Q: What does ωB97M-V/SMD//B3LYP-D4 give for the Si–Cl bond-breaking reaction between the F⁻ anion and SiCl₃-Cl with water as solvent (3 additional explicit water molecules, 1 M etchant, associative mechanism) (remark: this method missed its lab check)?
A: The electronic energy of the reactant complex relative to the separated reactants is -15.1 kJ/mol, the electronic energy of the first transition state relative to the separated reactants (Si-F forms) is -17.8 kJ/mol, the electronic energy of the intermediate relative to the separated reactants (adduct) is -101.8 kJ/mol, the electronic energy of the second transition state relative to the separated reactants (Si-Cl breaks) is -88.0 kJ/mol and the electronic energy of the product complex relative to the separated reactants is -143.5 kJ/mol.

Task: estimate the ωB97M-V/SMD//B3LYP-D4 result for the aqueous cleavage of the B-O bond of [B(OH)2F-OSiH3]⁻ (a cluster model of borosilicate glass) by H3PO4 (reactants plus 3 explicit H2O, etchant conc. 1 M, dissociative mechanism) (remark: this method missed its lab check).
Answer: electronic energy of the reactant complex relative to the separated reactants -68.6 kJ/mol, electronic energy of the first transition state relative to the separated reactants (B-O breaks and H transfer) -33.4 kJ/mol, electronic energy of the intermediate relative to the separated reactants (with the bond broken and nothing in its place) -59.3 kJ/mol, electronic energy of the second transition state relative to the separated reactants (B-O forms) -40.3 kJ/mol and electronic energy of the product complex relative to the separated reactants -63.6 kJ/mol

Task: estimate the ωB97M-V/SMD//B3LYP-D4 result for the aqueous cleavage of the Ge-S bond of GeH2(OH)-SGeH3 (a cluster model of GeS2) by acid hydrolysis with H3O⁺ (3 further explicit waters, etchant at 1 mol/L, direct path with no adduct) (remark: this method missed its lab check; probably too high, as the hydronium must stay beside the bond).
Answer: electronic energy of the reactant complex relative to the separated reactants -42.2 kJ/mol, electronic energy of the transition state relative to the separated reactants (Ge-O forms, Ge-S breaks and 2 H transfers) 48.9 kJ/mol and electronic energy of the product complex relative to the separated reactants -10.7 kJ/mol

Q: What does ωB97M-V/SMD//B3LYP-D4 give for the aqueous cleavage of the Si-O bond of Si(OSi(OH)3)(OH)2-OSi(OH)3 (a cluster model of SiO2) by water (associative reaction in pure water with 3 more waters included explicitly) (remark: this method missed its lab check)?
A: The electronic energy of the reactant complex relative to the separated reactants is -63.7 kJ/mol, the electronic energy of the first transition state relative to the separated reactants (Si-O forms and 2 H transfers) is 8.6 kJ/mol, the electronic energy of the first intermediate relative to the separated reactants (adduct) is 4.9 kJ/mol, the electronic energy of the second transition state relative to the separated reactants (H transfer) is 20.5 kJ/mol, the electronic energy of the second intermediate relative to the separated reactants (adduct) is 9.7 kJ/mol and the electronic energy of the product complex relative to the separated reactants is -45.0 kJ/mol.